rVV10 gives Nb₃S₃SeTe₂ (Cm) a formation energy per atom of -0.84 eV atom⁻¹.

GGA-PBEsol gives Ba₂Ca₂As₂O (I4/mmm) a formation energy per atom of -1.76 eV atom⁻¹.